gaseous IrF5, name: iridium pentafluoride by ωB97M-V without VV10//ωB97X-D3(BJ) (remark: not checked against measurements) → mean static electronic polarizability 6.96 Å³
gaseous Cr(CO)4, name: tetracarbonylchromium by ωB97M-V without VV10//ωB97X-D3(BJ) (remark: not checked against measurements) → mean static electronic polarizability 14.4 Å³